Calculated properties

When the etch step Cl(g) → Cl (on its neighbour Si), with none of the surface's bonds parted (the first reaction of Cl• near the Si-Si back bond of (*Ge)(*GeCl)(*Si)SiCl) on Si$_{0.5}$Ge$_{0.5}$(100)-2×1 capped with one Cl per dimer atom (cell area 1.22 nm²) is calculated with r2SCAN+rVV10 (remark: one random arrangement of the alloy; without the halogen atom's spin-orbit coupling), the ΔZPE_ads (before reaction) is 0.01 eV. We ran r2SCAN+rVV10 on the reaction O-AlMeCl* + NH3 → O-AlMe(NH2)* + HCl (co-reactant's ligand exchange; following O-H* + AlMe2Cl → O-AlMeCl* + CH4; the grafted Al is bonded to one O and one OH of the surface) on α-cristobalite SiO$_2$(101) with a single-silanol surface concentration of 4.9 × 10¹⁴ cm⁻² (simulation cell of area 1.63 nm²) (remark: includes a rearrangement of the surface) and found that its ΔZPE of adsorption prior to reaction is 0.12 eV. When the etch step SF6(g) → F (on 1 Ti) + SF5 (on 1 O) (SF6 breaking its S-F bond) on (110)-oriented rutile TiO$_2$ with a bare surface (cell area 1.15 nm²) is calculated with r2SCAN+rVV10 (remark: sensitive to the slab's thickness), the ΔZPE_ads (before reaction) is 0.02 eV and the zero-point correction to ΔE$_r$, infinitely separated reactants to product is 0.01 eV. When the reaction H(g) + SiH2Cl* → SiH2* + HCl(g) (abstraction by a radical) at a surface Si atom on otherwise H-covered 4H-SiC(11-20) (a neighbouring C bears H, 1.07 nm² cell) is calculated with r2SCAN+rVV10 (remark: the reference surface relaxed to a lower form), the zero-point vibrational energy (ZPVE) correction to the adsorption energy of the reactant before it reacts is 0.01 eV and the difference in zero-point energy between the separated products and the separated reactants (products minus reactants) is 0.08 eV.